Computed values

Ca2ScO3 (space group Immm); HSE06; elastic Debye temperature: 709.5 K
Cd4SSe2Te (space group I-4); r2SCAN; elastic Debye temperature: 182.2 K
Mg2BeZnSe4 (space group I-42m); PBEsol; elastic Debye temperature: 281.2 K
MnPd3O6 (space group Cmmm); MACE-MPA-0 (machine-learned potential); elastic Debye temperature: 419.3 K
ZrAu2Ga (space group I4/mmm); PBEsol; elastic Debye temperature: 180.7 K
Zn2HgAsI3 (space group Pm); PET-OMAD-S (machine-learned potential); elastic Debye temperature: 128.7 K
Mg2AuN (space group R3m); PBEsol; elastic Debye temperature: 313.0 K
SrGeN2 (space group I-42d); PBEsol; elastic Debye temperature: 446.6 K
Ga5NP3As (space group Imm2); PET-OMAD-S (machine-learned potential); elastic Debye temperature: 400.4 K
Ba2LaAu (space group P4/mmm); HSE06; elastic Debye temperature: 120.2 K
W2MoNi (space group P4/mmm); PBEsol; elastic Debye temperature: 331.1 K
MgNbGa2 (space group P4/mmm); r2SCAN; elastic Debye temperature: 403.2 K
CuAl2PS2 (space group I-4m2); PBEsol; elastic Debye temperature: 435.0 K
In3PAsSb (space group Cm); PBEsol; elastic Debye temperature: 235.2 K
Ba2Au (space group P-3m1); vdW-DF2; elastic Debye temperature: 96.07 K
Au2NiGa (space group P4/mmm); r2SCAN; elastic Debye temperature: 203.8 K
Ga2SiTe (space group I-42d); PBEsol; elastic Debye temperature: 288.5 K
Sr2TaNbF14 (space group Pm); SevenNet-0+D3(BJ) (machine-learned potential); elastic Debye temperature: 327.1 K
Sc2NS (space group R-3m); PBEsol; elastic Debye temperature: 699.6 K
Sr3Ca5Ru2N8 (space group P1); SevenNet-0 (machine-learned potential); elastic Debye temperature: 264.6 K
TiMo2Sn (space group Ama2); PBEsol; elastic Debye temperature: 412.9 K
K2AuF (space group R-3m); PBEsol; elastic Debye temperature: 153.7 K
MgPt2Al (space group I4/mmm); HSE06; elastic Debye temperature: 335.1 K
Zr2CN4 (space group P-3m1); LDA; elastic Debye temperature: 368.5 K
Y4AsP2Te (space group Cmmm); PBEsol; elastic Debye temperature: 366.2 K
Ta2VCo2Cu (space group C2/m); PBEsol; elastic Debye temperature: 421.9 K
Ta2VCo2Ni (space group C2/m); PBEsol; elastic Debye temperature: 447.1 K
NaLaTi2O6 (space group R3); PBEsol; elastic Debye temperature: 401.5 K
BaMgTl2Cl6 (space group R-3); GAM; elastic Debye temperature: 144.2 K
Mg2TaN3 (space group Cmc21); PBEsol; elastic Debye temperature: 409.4 K
In4AlP4As (space group Imm2); PET-OMAD-S (machine-learned potential); elastic Debye temperature: 294.9 K
NaAlSbH (space group P63mc); PBEsol; elastic Debye temperature: 282.0 K